DFT results

Crystal	Space group	Method	Surface energy γ [J/m2]	Φ [eV]
Hf₂SbSc	Cmcm, orthorhombic	r2SCAN+rVV10, for its lowest face	1.11	2.84